Simulation summary

At the harmonic transition-state theory on RPBE//rev-vdW-DF2 level, AlF3(ads) → AlF2(ads) + F(ads) on the Rh(100) surface shows a base-10 logarithm of the forward reaction rate constant in s⁻¹ at 200 °C of 2.8, a base-10 logarithm of the forward reaction rate constant in s⁻¹ at 300 °C of 4.5, a base-10 logarithm of the forward reaction rate constant in s⁻¹ at 400 °C of 5.8, a log10 of the reverse rate coefficient in s⁻¹ per surface site at 300 °C, for unit coverages of the reacting species of 11.1 and a log10 of the reactive sticking coefficient at 300 °C of -5.7.
According to harmonic transition-state theory on RPBE//rev-vdW-DF2, CH3OH* decomposition to CH3O* + H* over Ir(211) in the presence of coadsorbed ethylcyclopentadienyl (EtCp) at 1.6 nm⁻² (1.82 nm² cell) has a base-10 logarithm of the forward reaction rate constant in s⁻¹ at 200 °C of 10.0, a base-10 logarithm of the forward reaction rate constant in s⁻¹ at 300 °C of 10.5, a base-10 logarithm of the forward reaction rate constant in s⁻¹ at 400 °C of 10.9 and a log10 of the reverse rate coefficient in s⁻¹ per surface site at 300 °C, for unit coverages of the reacting species of 3.7.
According to harmonic transition-state theory on RPBE//rev-vdW-DF2, the reaction MoO2I2* + H* → MoO2I* + HI* on Mo(110) precovered with 10.7 H per nm² (1.12 nm² cell) (remark: it may split as it lands; the path's real top is probably higher; only an estimate, as no saddle converged; may be too fast, as any rise to the separated fragments isn't counted) has a log₁₀(k1/s⁻¹), forward step, per site with θ = 1 for each adsorbed reactant, T = 200 °C of -12.5, a log₁₀(k1/s⁻¹), forward step, per site with θ = 1 for each adsorbed reactant, T = 300 °C of -8.0 and a log₁₀(k1/s⁻¹), forward step, per site with θ = 1 for each adsorbed reactant, T = 400 °C of -4.8.
According to harmonic transition-state theory on RPBE//rev-vdW-DF2, the reaction Ru(cymene)(chd)* + O* → Ru(cyclo[C(CH(CH3)2)CHCHC(CH2)CHCH])(chd)* + OH* on Ru(0001) precovered with 7.5 O per nm² (1.59 nm² cell, chd: 1,3-cyclohexadiene, cymene: p-cymene) (remark: includes a transfer of charge that depends on the cell, and is probably overstated; may be too fast, as any rise to the separated fragments isn't counted) has a log₁₀(k1/s⁻¹), forward step, per site with θ = 1 for each adsorbed reactant, T = 200 °C of -8.0, a log₁₀(k1/s⁻¹), forward step, per site with θ = 1 for each adsorbed reactant, T = 300 °C of -4.5 and a log₁₀(k1/s⁻¹), forward step, per site with θ = 1 for each adsorbed reactant, T = 400 °C of -2.0.